Calculated properties

Co2Pt4AuNi (P4mm) / PET-OMat-S (machine-learned potential) / ΔE_f -0.1 eV atom⁻¹
Ta2Os (P-3m1) / OFR2 / ΔE_f -0.2 eV atom⁻¹
BaYBi (I4/mmm) / WC (remark: doubtful: it includes the strain energy of another functional's geometry) / ΔE_f -0.8 eV atom⁻¹
Sc3RuIr2Al3 (P-62m) / PET-OMAD-S (machine-learned potential) / ΔE_f -0.8 eV atom⁻¹
AgCu2Sn5 (Cm) / PET-OMat-S (machine-learned potential) (remark: doubtful: it relaxed to a cell whose proportions differ from the given one's by over 8%) / ΔE_f 0.1 eV atom⁻¹
Al2Ti2O7 (C2/m) / DFT-r2SCAN (remark: doubtful) / ΔE_f -3.2 eV atom⁻¹
Lu4Si3GeO14 (R-3m) / DFT-r2SCAN / ΔE_f -3.3 eV atom⁻¹
SrLi6Zn4 (P-6m2) / DFT-HSE06 / ΔE_f -0.1 eV atom⁻¹
Rb3ReH6 (Fm-3m) / PET-OMat-S (machine-learned potential) / ΔE_f 0.0 eV atom⁻¹
SnGe4Si7 (Cm) / DFT-PBEsol / ΔE_f 0.1 eV atom⁻¹
LaNa3S3 (R-3) / DFT-PBEsol / ΔE_f -1.5 eV atom⁻¹
CuTiNS (R-3m) / DFT-PBEsol / ΔE_f -1.0 eV atom⁻¹
calcium carbide (I4/mmm) / DFT-r2SCAN (remark: doubtful: it includes the strain energy of another functional's geometry) / ΔE_f -0.2 eV atom⁻¹; vs expt.: formation enthalpy -59.8 kJ/mol (C11, 298 K)
Pb2SSe (R-3m) / DFT-PBEsol / ΔE_f -0.5 eV atom⁻¹
TiAsO4F (C2/m) / SevenNet-0 (machine-learned potential) / ΔE_f -2.2 eV atom⁻¹
C6H8Cl2N2Pd (P2/c) / rMS-RPBEl (remark: doubtful: it includes the strain energy of another functional's geometry) / ΔE_f -0.2 eV atom⁻¹
Ba3PbW2O6F8 (P1) / DFT-r2SCAN / ΔE_f -3.2 eV atom⁻¹
Ca6SbP5 (P31m) / vdW-DF3-opt2 (remark: doubtful: it includes the strain energy of another functional's geometry) / ΔE_f -1.1 eV atom⁻¹
ZnIn8 (I4/mmm) / DFT-PBEsol / ΔE_f 0.0 eV atom⁻¹
MgIrRuNiC (Pmmm) / OFR2 / ΔE_f -0.1 eV atom⁻¹
Fe2Pd3Pt3 (Fmmm) / DFT-r2SCAN / ΔE_f -0.2 eV atom⁻¹
SnGeSc4Se8 (R3m) / MACE-MPA-0 (machine-learned potential) / ΔE_f -1.2 eV atom⁻¹
Hf3SnSe7Te (P3m1) / DFT (LDA) (remark: doubtful: it includes the strain energy of another functional's geometry) / ΔE_f -1.0 eV atom⁻¹
V2Sn (Cmcm) / DFT-r2SCAN (remark: doubtful: the cells may differ in a second way, such as a distortion that only some of them made, so their differences needn't come from the stated change) / ΔE_f 0.0 eV atom⁻¹
FePd8 (I4/mmm) / SevenNet-0 (machine-learned potential) / ΔE_f 0.0 eV atom⁻¹
CsRbRhCl4Br2 (I-4m2) / DFT-PBEsol / ΔE_f -1.3 eV atom⁻¹
PdCoCu4 (Pmmm) / SevenNet-l3i5 (machine-learned potential) / ΔE_f 0.0 eV atom⁻¹
MgCd3Se2Te2 (P3m1) / PET-MAD-S 1.6+D3(BJ) (machine-learned potential) / ΔE_f -0.8 eV atom⁻¹
LuNiGa5 (P4/mmm) / optB86b-vdW / ΔE_f -0.5 eV atom⁻¹
C14H14PtO16 (P-1) / DFT-r2SCAN (remark: doubtful: it includes the strain energy of another functional's geometry) / ΔE_f -0.7 eV atom⁻¹
cubic perovskite lead hafnate / SevenNet-l3i5 (machine-learned potential) / ΔE_f -2.5 eV atom⁻¹
CrWRh10 (Cm) / WC (remark: doubtful: it includes the strain energy of another functional's geometry) / ΔE_f -0.1 eV atom⁻¹